DFT results

| Compound | System | Method | Remark | Bulk-to-segregation-site energy difference for the solute, substitutional in bulk TiSi₂ as reference (negative = exothermic segregation) [eV] |
|---|---|---|---|---|
| B-for-Si substitution at the (131) twin interface in TiSi₂ with the C54 structure | substituting for Si on the boundary plane, one solute atom per 0.73 nm², with a the shortest axis and c the longest | r2SCAN | not checked against measurements; the solute relaxes over 1 Å off that site | -0.29 |